Computed values

r2SCAN+rVV10 predicts that RbKThBr6 (space group No. 163) has a K NQCC (absolute value) of 0.900 MHz, a highest NQR transition frequency for K of 0.450 MHz, an electric field gradient V_zz at Th of 2.14 ×10²¹ V/m², an EFG asymmetry (Th) of 0.00, a Th NQCC (absolute value) of 161 MHz and a highest NQR transition frequency for Th of 48.4 MHz.

r²SCAN gives La9ScIn2 (space group No. 123) an In NQCC (absolute value) of 31.7 MHz and a highest NQR transition frequency for In of 5.29 MHz.

r²SCAN gives YbMnIrGe2 (space group No. 119) a Ge NQCC (absolute value) of 25.6 MHz and a highest NQR transition frequency for Ge of 4.02 MHz.

r²SCAN predicts that Mg3CuGa3Ge2 (space group No. 189) has a Cu NQCC (absolute value) of 0.650 MHz, a highest NQR transition frequency for Cu of 0.325 MHz, an electric field gradient V_zz at Ga of -3.50 ×10²¹ V/m², an EFG asymmetry (Ga) of 0.34, a Ga NQCC (absolute value) of 14.5 MHz and a highest NQR transition frequency for Ga of 7.37 MHz.

r2SCAN+U gives RbCr(SO4)2 (space group No. 147) a Cr NQCC (absolute value) of 2.93 MHz, a highest NQR transition frequency for Cr of 1.46 MHz, an electric field gradient V_zz at S of -3.20 ×10²¹ V/m², an EFG asymmetry (S) of 0.00, a S NQCC (absolute value) of 5.37 MHz and a highest NQR transition frequency for S of 2.68 MHz.

r2SCAN+rVV10 predicts that CaLaPS (space group No. 160) has a S NQCC (absolute value) of 1.76 MHz and a highest NQR transition frequency for S of 0.882 MHz.

r2SCAN+rVV10 gives CsNaAg2Cl4 (space group No. 23) a Cl NQCC (absolute value) of 21.1 MHz and a highest NQR transition frequency for Cl of 10.6 MHz.

r²SCAN gives La2Co3CuGe4 (space group P-4m2) a Cu NQCC (absolute value) of 3.14 MHz and a highest NQR transition frequency for Cu of 1.57 MHz.

r²SCAN predicts that Ag5In2O6 (space group No. 162) has an O NQCC (absolute value) of 3.56 MHz and a highest NQR transition frequency for O of 1.07 MHz.

r²SCAN predicts that Zr6CoPd2 (space group No. 189) has a Pd NQCC (absolute value) of 101 MHz and a highest NQR transition frequency for Pd of 30.2 MHz.

r²SCAN predicts that BiInGeO5 (space group No. 15) has an In NQCC (absolute value) of 354 MHz, a highest NQR transition frequency for In of 55.3 MHz, an electric field gradient V_zz at Ge of 4.35 ×10²¹ V/m², an EFG asymmetry (Ge) of 0.94, a Ge NQCC (absolute value) of 20.6 MHz and a highest NQR transition frequency for Ge of 3.18 MHz.

r²SCAN predicts that CaTiWO6 (space group No. 163) has an O NQCC (absolute value) of 0.491 MHz and a highest NQR transition frequency for O of 0.132 MHz.

r2SCAN+rVV10 predicts that La6Au2ON (space group No. 14) has a N NQCC (absolute value) of 0.227 MHz and a highest NQR transition frequency for N of 0.225 MHz.

r²SCAN gives Li8OBr3Cl3 (space group No. 166) a Br NQCC (absolute value) of 59.7 MHz, a highest NQR transition frequency for Br of 29.9 MHz, an electric field gradient V_zz at Cl of 3.12 ×10²¹ V/m², an EFG asymmetry (Cl) of 0.63, a Cl NQCC (absolute value) of 6.15 MHz and a highest NQR transition frequency for Cl of 3.28 MHz.

r²SCAN gives ScMgPt6 (space group No. 123) a Mg NQCC (absolute value) of 0.305 MHz and a highest NQR transition frequency for Mg of 0.091 MHz.

r2SCAN+U gives MnOF (space group R-3m) an O NQCC (absolute value) of 2.70 MHz, a highest NQR transition frequency for O of 0.809 MHz, an electric field gradient V_zz at F of 7.09 ×10²¹ V/m² and an EFG asymmetry (F) of 0.00.

r²SCAN predicts that Cs2NaAsO4 (space group P21/m) has an As NQCC (absolute value) of 9.63 MHz and a highest NQR transition frequency for As of 4.98 MHz.

r²SCAN gives BaPt2B (space group No. 46) a B NQCC (absolute value) of 1.23 MHz and a highest NQR transition frequency for B of 0.617 MHz.

r²SCAN gives Co5Ga2As (space group Pbam) an As NQCC (absolute value) of 78.3 MHz and a highest NQR transition frequency for As of 40.5 MHz.

r2SCAN+rVV10 gives C5H7ClNO4PZn (space group No. 14) a Cl NQCC (absolute value) of 21.1 MHz and a highest NQR transition frequency for Cl of 10.5 MHz.

r²SCAN gives La2RuAuIn (space group No. 11) an In NQCC (absolute value) of 351 MHz and a highest NQR transition frequency for In of 58.5 MHz.

r²SCAN predicts that Cs2AlTe3O12 (space group R-3m) has an Al NQCC (absolute value) of 1.29 MHz, a highest NQR transition frequency for Al of 0.386 MHz, an electric field gradient V_zz at Te of -20.2 ×10²¹ V/m² and an EFG asymmetry (Te) of 0.21.

r2SCAN+U predicts that GeV2O4F2 (space group Pnma) has a V NQCC (absolute value) of 11.2 MHz, a highest NQR transition frequency for V of 2.36 MHz, an electric field gradient V_zz at F of 8.55 ×10²¹ V/m² and an EFG asymmetry (F) of 0.23.

r2SCAN+rVV10 predicts that Mg(NO3)2 (space group P-3m1) has a N NQCC (absolute value) of 0.274 MHz, a highest NQR transition frequency for N of 0.205 MHz, an electric field gradient V_zz at O of 22.1 ×10²¹ V/m², an EFG asymmetry (O) of 0.90, an O NQCC (absolute value) of 13.7 MHz and a highest NQR transition frequency for O of 3.68 MHz.

r²SCAN gives Nb2Co2InBi (space group I-42d) a Co NQCC (absolute value) of 26.1 MHz, a highest NQR transition frequency for Co of 5.06 MHz, an electric field gradient V_zz at In of -1.68 ×10²¹ V/m², an EFG asymmetry (In) of 0.00, an In NQCC (absolute value) of 31.3 MHz and a highest NQR transition frequency for In of 5.22 MHz.

r²SCAN gives MgAlSi (space group No. 129) an Al NQCC (absolute value) of 0.325 MHz, a highest NQR transition frequency for Al of 0.097 MHz, an electric field gradient V_zz at Si of -0.62 ×10²¹ V/m² and an EFG asymmetry (Si) of 0.00.

r²SCAN predicts that Fe2CoInN (space group No. 123) has a N NQCC (absolute value) of 0.629 MHz and a highest NQR transition frequency for N of 0.472 MHz.

r2SCAN+rVV10 gives CeBiOS2 (space group P4/nmm) an O NQCC (absolute value) of 0.284 MHz and a highest NQR transition frequency for O of 0.083 MHz.

r2SCAN+rVV10 gives RbGaAl2I8 (space group No. 147) a Ga NQCC (absolute value) of 1.92 MHz, a highest NQR transition frequency for Ga of 0.961 MHz, an electric field gradient V_zz at Al of -0.169 ×10²¹ V/m², an EFG asymmetry (Al) of 0.00, an Al NQCC (absolute value) of 0.601 MHz and a highest NQR transition frequency for Al of 0.180 MHz.

r²SCAN predicts that Zr2Cu2Ag (space group No. 127) has a Cu NQCC (absolute value) of 9.15 MHz, a highest NQR transition frequency for Cu of 5.24 MHz, an electric field gradient V_zz at Ag of 11.0 ×10²¹ V/m² and an EFG asymmetry (Ag) of 0.00.

r2SCAN+U gives CoGa2TeO8 (space group Cmmm) a Ga NQCC (absolute value) of 26.6 MHz, a highest NQR transition frequency for Ga of 13.5 MHz, an electric field gradient V_zz at Te of 5.84 ×10²¹ V/m² and an EFG asymmetry (Te) of 0.50.

r²SCAN predicts that LiAlSeS (space group No. 9) has an Al NQCC (absolute value) of 1.07 MHz, a highest NQR transition frequency for Al of 0.288 MHz, an electric field gradient V_zz at Se of -15.8 ×10²¹ V/m², an EFG asymmetry (Se) of 0.86, an electric field gradient V_zz at S of 6.62 ×10²¹ V/m² and an EFG asymmetry (S) of 0.95.